DFT results

Crystal	System	Method	Remark	Result
amorphous ternary oxide containing indium and zinc in a mole ratio of 1 to 5	O atom (bonded to 1 In and 3 Zn; 3.27 Å from the defect) at an O vacancy (charge +2; the missing O was bonded to 3 In; nearest metals In at 2.1 Å, In at 2.3 Å, In at 2.9 Å, Zn at 2.9 Å and Zn at 3.1 Å)	r²SCAN	such values missed their lab check; a learned potential made the glass; includes a lasting rearrangement of the glass	NQCC C_Q for ¹⁷O 1.79 MHz; asymmetry parameter of the nuclear quadrupole interaction 0.81
trivalent silicon defect bonded to three oxygen atoms near the SiO2/Si(001) interface in model 2	2.6 Å into the amorphous SiO2 from interface 1, total charge 0, reaction: Si-H + NH3 → Si-NH2 + H2	HISS	one path at one site in one model; an end point may not be fully relaxed; more than one step, with one saddle converged; not checked against measurements	saddle-point energy measured from the neutral passivated site and a gas-phase NH3 molecule at infinite separation 2.22 eV